1. cubic Ba2Ir3O9 [I23, cubic]: optPBE-vdW (remark: doubtful: it includes the strain energy of another functional's geometry) formation energy -1.6 eV/atom
2. monoclinic Ti6C3S2 [C2/m, monoclinic]: SCAN+rVV10 (remark: doubtful: it includes the strain energy of another functional's geometry) formation energy -1.2 eV/atom
3. monoclinic Zr4Zn2S [C2/m, monoclinic]: LDA (remark: doubtful: it includes the strain energy of another functional's geometry) formation energy -0.7 eV/atom
4. orthorhombic Sr2Au3Ag [Fmmm, orthorhombic]: r²SCAN formation energy -0.7 eV/atom
5. rhombohedral Sr3In3Sn2GeH3 [R3, rhombohedral]: GGA-PBEsol formation energy -0.4 eV/atom
6. monoclinic Hf2ZrTiSe8 [C2/m, monoclinic]: r²SCAN+D3(BJ) formation energy -1.5 eV/atom
7. orthorhombic BaZnSn2 [Cmcm, orthorhombic]: PET-MAD-S 1.6 (machine-learned potential) formation energy -0.6 eV/atom
8. TaMo3Ir8Co4 [Cm]: r²SCAN formation energy -0.3 eV/atom
9. orthorhombic Y2Ge5 [Pmmn, orthorhombic]: r²SCAN formation energy -0.6 eV/atom
10. In3Ga2Sn2 [C2/m]: MS0 (remark: doubtful: it includes the strain energy of another functional's geometry) formation energy 0.0 eV/atom
11. tetragonal YCo2Si2 [I4/mmm, tetragonal]: r²SCAN formation energy -0.8 eV/atom
12. trigonal barium hydride nitride (Ba2NH) [P-3m1, trigonal]: PET-OMAD-S (machine-learned potential) formation energy -0.6 eV/atom
13. ScHf2NiCu2Al3 [Amm2]: MACE-MPA-0 (machine-learned potential) formation energy -0.5 eV/atom
14. monoclinic Ga3SiSn4Bi4 [Cm, monoclinic]: r²SCAN formation energy 0.3 eV/atom
15. orthorhombic SnGeO3 [Cmcm, orthorhombic]: r²SCAN+D3(BJ) formation energy -1.5 eV/atom
16. monoclinic NbMoWSe6 [Cm, monoclinic]: optB88-vdW (remark: doubtful: it includes the strain energy of another functional's geometry) formation energy -0.7 eV/atom